First-principles data

## V12SnGe3 (Pmmm), arsenic substitutional on germanium (site 2 of 2), 1/6 substitution
r²SCAN results
a: 4.769 angstrom
unit-cell edge length b: 4.803 angstrom
unit-cell edge length c: 9.559 angstrom
average distance from the impurity site to the 12 nearest atoms: 2.653 angstrom
atomic volume change ΔΩ/Ω0: -0.216 %